Simulation summary

formula & system & theory & remark & harmonic normal-mode frequency [cm-1] \\
\hline
Q³ α-cristobalite SiO$_{2}$(101) surface (4.9 SiOH nm⁻²) & band of the Si-O stretch of O bonded to B and Si (mixed with the B-O stretch of OH bonded to B and Hf; one mode per cell) at the reacting site after the step B-O-H* + HfCl4 → B-O-HfCl3* + HCl (earlier: BCl3 binds at O-H and loses Cl as HCl, then H2O replaces the grafted group's Cl with OH, releasing HCl (twice)), 1.6 nm² cell & rev-vdW-DF2 & such values missed their lab check in r2SCAN+rVV10; the product may have lower forms & 1037 \\